Cu₂Al₂S₂TeSe in P1 by rSCAN (remark: doubtful: it includes the strain energy of another functional's geometry) -> mixing enthalpy with respect to Cc CuAlSTe and Cc CuAlSSe 8.957 meV/atom